First-principles data

rev-vdW-DF2 gives dissociation of adsorbed SiH₂CH₃ into SiHCH₃* and H* on Si-terminated TaSi₂(10-12) (remark: not checked against measurements; the surface itself rearranges) a reaction energy with each species adsorbed separately of -0.33 eV. B2GP-PLYP-D3(BJ)//ωB97X-D3(BJ) gives the gas-phase dissociative ionization e⁻ + Mo(PF3)2 → Mo(PF3) + PF3⁺ + 2 e⁻ (remark: not checked against measurements; a ground state's spin is unsure) a 0 K thermochemical limit for the reaction of 13.08 eV. PBE0-D3(BJ) gives the gas-phase reaction ZnMeCl → ZnCl + Me a R(Zn-C_LG) in the reactant, LG = leaving group of 1.910 Å, a total Mayer-Wiberg bond order to the leaving ligand of 0.66, a k_rel (relaxed force constant) of the bond undergoing dissociation of 242 N/m, an atoms-in-molecules (AIM) charge on the leaving ligand in the reactant of -0.32 e and an electronic dissociation energy with fragments kept at their geometries in the reactant of 350 kJ mol⁻¹. HSE06 hybrid DFT predicts that an As dangling bond (back-bonded to two Ga and one In) near the Al₂O₃/In₀.₅Ga₀.₅As(110) interface (1.0 Å into the In₀.₅Ga₀.₅As from interface 2, lower (110) face of In₀.₅Ga₀.₅As against Al₂O₃) (remark: one site in one model; this method missed its lab check) has an a_iso (75As, atom with the most spin, q = 0) of 50.5 MHz. transition-state theory on r2SCAN+rVV10 gives the ligand transfer F* + TiCl4 → Cl* + TiFCl3, which hands Cl to a top Hf atom (originally bonded to 5 F and 1 O) on F-covered amorphous HfO₂ (6.7 F atoms/nm²) (surface unit cell of 1.19 nm²) (remark: this method missed its lab check on barriers; a higher saddle may lie on the way; a lower path may exist; a more strongly bound state lies off this path; much of the barrier may be the way back from a partly reacted state; one patch of a glass that a learned potential made; the barrier may be largely the molecule's release from another site; the products lie above the transition state; the surface is metastable, as it has a lower form) a log10 of the unimolecular rate constant in s⁻¹ at 150 °C, adsorbed state to transition state of 3.1, a log10 of the unimolecular rate constant in s⁻¹ at 250 °C, adsorbed state to transition state of 5.0 and a log10 of the unimolecular rate constant in s⁻¹ at 350 °C, adsorbed state to transition state of 6.4. r2SCAN meta-GGA predicts that an O atom (neighbours Ga at 2.03 Å (which has 5 O), In at 2.08 Å (5 O), In at 2.11 Å (6 O), Ga at 2.12 Å (6 O)) in a-In-Ga-O (cation ratio In:Ga = 1:2) (undefected host, quenched structure no. 2) (remark: not checked against measurements; a learned potential made the glass) has an initial-state oxygen 1s core-electron binding energy minus its mean value in the film without defects of -0.45 eV. B3LYP-D4/C-PCM predicts that the aqueous cleavage of the Si-N bond of Si(OH)-NH at a corner of the cage Si4(NH)6, whose other corners bear H (a cluster model of silicon nitride) by water (direct pathway with no adduct intermediate, in pure water, 3 extra water molecules treated explicitly) (remark: this method missed its lab check; ωB97M-V's Si-N barriers are far below those from measured etch rates) has a free energy rise between the two structures that determine the ωB97M-V barrier (25 °C) of 44.4 kJ mol⁻¹. ωB97M-V/C-PCM//B3LYP-D4 gives the aqueous cleavage of the Si-O bond of Si(CH2NH2)(OH)2-OSiH3 (a cluster model of a low-k film or a silane's monolayer) by water (helped by H3PO4) (3 extra explicit H2O, [etchant] = 1 M, associative alternative to the lowest pathway found) (remark: this method missed its lab check) a free energy of activation ΔG_act (25 °C, max. rise from reactants or any prior minimum) of 59.5 kJ mol⁻¹. HSE06 on r2SCAN+rVV10 geometries gives a freestanding (110)-oriented tetragonal ZrO₂ (P42/nmc) thin film with a thickness of 2 cation layers (indexed with a = 3.6 Å, b = 3.6 Å, c = 5.2 Å, no adsorbates, symmetry imposed) (remark: not checked against measurements; keeps its phase only while its symmetry is held) a surface energy (mean of both faces) of 2.62 J/m^2, a relative energy ΔE referenced to monoclinic P21/c bulk of 2254.0 meV per cation and an absolute vacuum-level difference between the two surfaces of 0.00 eV. r2SCAN+rVV10 predicts that Zr(NEtMe)4 adsorbed on bare Si(100), with buckled dimers (p(2×2)) (associative (non-dissociative) adsorption at 0.42 nm⁻²) (remark: partly dissociated, with a bond stretched by over 18%) has a net charge of the adsorbed species by Bader partitioning of -0.27 e and a VL shift upon adsorption of -1.03 eV. ωB97M-V with measured sublimation enthalpies gives the reaction Ru(acac)3(g) + 57/2 O3(g) → Ru(s) + 9 CO2(g) + 6 CO(g) + 57/2 O2(g) + 21/2 H2O(g) (acac: acetylacetonate) (remark: this method missed its lab check) a ΔH_rxn(298 K) of -111.38 eV. binary-encounter-Bethe (BEB) theory on Hartree-Fock orbitals with an ωB97M-V threshold gives gaseous HfCp(OH)3 (name: (cyclopentadienyl)trihydroxohafnium) (remark: not checked against measurements; Hartree-Fock's electronic state may differ from DFT's) an electron-impact total ionization cross section (TICS) at 10 eV of 0.319 Å², an electron-impact total ionization cross section (TICS) at 12 eV of 1.01 Å², an electron-impact total ionization cross section (TICS) at 15 eV of 2.54 Å², an electron-impact total ionization cross section (TICS) at 20 eV of 6.34 Å², an electron-impact total ionization cross section (TICS) at 30 eV of 12.3 Å² and an electron-impact total ionization cross section (TICS) at 50 eV of 17.7 Å².